When the Ag solute atom at the (111) surface of Ni in Fm-3m (unreconstructed vicinal (557), A-type steps, 12.0 Å terraces, Ag adatom attached to the step, one per 7.3 Å of step length) is calculated with DFT (PBEsol) (remark: converged only to about 0.04 eV), the work-function shift Δφ with respect to the clean surface is -0.20 eV.
When an atomic Cl adsorbate on the (0001)-oriented surface of Ru in P6_3/mmc (close-packed A step with fourfold microfacet, stepped (01-19) without reconstruction (A and B steps alternate, average terrace width 10.5 Å), Cl* in a terrace-center fcc hollow, 3-fold coordinated by terrace Ru, 8.1 Å of step per Cl*) is calculated with DFT (PBEsol) (remark: converged only to about 0.04 eV), the work-function shift Δφ with respect to the clean surface is -0.08 eV.
We ran DFT (PBEsol) on adsorbed atomic H on the (111) surface of Cu in Fm-3m (unreconstructed, with the B step (close-packed, with a triangular microfacet), on the vicinal (332) surface with terraces 11.7 Å wide, one H per 7.6 Å of step, with H in the terrace's middle, in an fcc hollow, bonded to 3 Cu of the terrace) (remark: converged only to about 0.04 eV) and found that its work-function shift Δφ with respect to the clean surface is 0.03 eV.
When an atomic O adsorbate on the (111)-oriented surface of Pt in Fm-3m (fcc-site O* at the step with bonds to 2 Pt(edge) and 1 Pt(terrace), 1 O* per 8.3 Å of close-packed B step (triangular microfacet), unreconstructed vicinal (332), 12.8 Å terraces) is calculated with DFT (PBEsol) (remark: converged only to about 0.04 eV), the work-function shift Δφ with respect to the clean surface is 0.10 eV.